First-principles data

Formula; Space group; System; Method; Heat of formation [eV/atom]; expt.
double perovskite Ca2AlNbO6; -; -; r2SCAN; -3.29; -
NaV3O5(PO4)2; Pna21; -; r²SCAN+U; -2.39; -
Sc5Sb4S; R-3m; -; r²SCAN+rVV10; -1.30; -
Y2MgZn3; P-3m1; -; r2SCAN; -0.36; -
Cs2Hf3Se6; P21/c; spin-restricted; r²SCAN+rVV10; -1.57; -
La2SBr2; R-3m; -; rev-vdW-DF2; -2.06; -
Ag2MgSiS4; Pc; -; r²SCAN+rVV10; -0.78; -
SrCu9Ge4; I4/mcm; -; r2SCAN; -0.17; -
lithium phosphate monobasic (LiH2PO4); Pna21; -; r²SCAN+rVV10; -1.98; formation enthalpy -1586.6 kJ/mol (298 K)
GaOF; Pmn21; -; HSE06; -2.28; -
Na3Cd4; Immm; -; r²SCAN+rVV10; -0.03; -
Sc2ReSi2; C2/m; -; r2SCAN; -0.73; -
K2SnSe3; P-1; -; r²SCAN+rVV10; -1.05; -
Sn4S5; I4/m; -; r²SCAN+rVV10; -0.42; -
Tl2Cu2SnTe4; Fmm2; -; r2SCAN; -0.23; -
Tc2N; P63/mmc; -; r²SCAN+rVV10; -0.26; -